DFT results

crystal, space group, method, volume [Å³/atom]
AlB₃₁N₃₂, "P4̄3m, cubic", DFT-HSE06, 6